{"compound": "vanadium nitride V4N3", "space_group": "Pbam, orthorhombic", "method": "r2SCAN", "bulk modulus B [GPa]": 253}
{"compound": "AlMn2Mo3Ru4Zn2", "space_group": "I4/mmm, tetragonal", "method": "r2SCAN", "bulk modulus B [GPa]": 190}
{"compound": "La-Pd-Cu compound LaPdCu2", "space_group": "Cmcm, orthorhombic", "method": "r2SCAN+rVV10", "bulk modulus B [GPa]": 98}
{"compound": "CFe2LaSi", "space_group": "Cmcm, orthorhombic", "method": "r2SCAN", "bulk modulus B [GPa]": 119}